First-principles data

bare TiN(100) versus amorphous SiO2 with 4.1 OH per nm², initial uptake of (2,4-dimethylpentadienyl)(ethylcyclopentadienyl)ruthenium after the inhibitor acetylacetone (enol) (100 Pa; a layer with a one-molecule gap in each cell wherever it stays), precursor supplied at 10 Pa
functional: transition-state theory on rev-vdW-DF2//r2SCAN+rVV10 (no better than guessing on published processes)
remark: this method missed its lab check on sticking probabilities; first steps on ideal surfaces, not a film's selectivity; one patch of a glass that a learned potential made; the slab has a lower form; this approach missed its lab check on selectivity; uptake on SiO2 is rough; uptake on TiN(100) may be too low
log10 of the uptake rate ratio, TiN(100) versus SiO2, 250 °C: -44.9
log10 of the uptake rate ratio, TiN(100) versus SiO2, 350 °C: -38.7